Simulation summary

crystal	symmetry	system	theory	remark	result
TaN	P-6m2	F trapped at a vacancy of Ta, F next to 2 Ta and 4 N	r²SCAN	-	shortest F-Ta distance 1.98 Å; shortest F-N distance 2.29 Å; distance of F from the nearest ideal Ta site (a vacated one) 1.27 Å
Al₂O₃/GaN(0001) stack	-	mean line of the regular O atoms inside the amorphous Al2O3 in a stack	PBEsol ΔSCF on HSE06 geometries	one small model of the interface; the glass has partly ordered	core-level O 1s binding energy (from the valence band maximum of GaN, calibrated to one measured line) 530.33 eV
the gas-phase dissociation GeClI2⁻ → GeClI + I⁻	-	-	ωB97M-V//ωB97X-D3(BJ)	not checked against measurements	dissociation energy at 0 K 1.73 eV
dried amorphous SiO2, with strained, exposed Si and 1.4 free OH per nm²	-	C atom (bonded to H, N and C; one of 2 alike) of intact adsorbed pyridine, coverage 0.69 per nm²	r²SCAN+rVV10	one small patch, and a learned potential made the glass; the surface is metastable, as it has a lower form	bond length C-H 1.08 Å; bond length C-N 1.34 Å; bond length C-C 1.38 Å; height above the adsorbate-free surface's top heavy atom 0.7 Å
CH3NCH2 adsorbed on Si-terminated tetragonal MoSi2(112) precovered with 1.6 N(CH3)2 per nm²	-	1.24 nm² cell	rev-vdW-DF2	-	shortest bond from adsorbate C to surface Si 1.94 Å; shortest bond from adsorbate N to surface Si 1.76 Å; longest C-H bond length within the adsorbate 1.11 Å; longest C-N bond length within the adsorbate 1.47 Å
gas-phase dissociative ionization e⁻ + InH2(OiPr) → InH2⁺ + OiPr + 2 e⁻	-	-	CCSD(T)//ωB97X-D3(BJ)	not checked against measurements	thermochemical threshold energy at 0 K 10.21 eV
isolated neutral B–F diatomic system	-	lowest electronic state found, positive when F carries the partial positive charge	scalar-relativistic r²SCAN	-	dipole moment (0.05 Å apart) 0.14 D; dipole moment (0.07 Å apart) -0.71 D; dipole moment (0.1 Å apart) -1.35 D; dipole moment (0.125 Å apart) -1.87 D; dipole moment (0.15 Å apart) -2.33 D; dipole moment (0.2 Å apart) -3.06 D
monoclinic hafnium(IV) oxide	P2₁/c	W substitutional on Hf (WHf), charge +1, spin 1/2, about C1 symmetry, nucleus: O with 1 W at 1.91 Å and 2 Hf at 2.15 to 2.19 Å, 1.91 Å from the atom with the most spin	HSE06	-	principal ¹⁷O hyperfine value (smallest in size) 6.69 MHz; principal ¹⁷O hyperfine value (middle in size) -8.49 MHz; principal ¹⁷O hyperfine value (largest in size) 12.8 MHz; core-polarization part of the isotropic ¹⁷O hyperfine coupling 0.75 MHz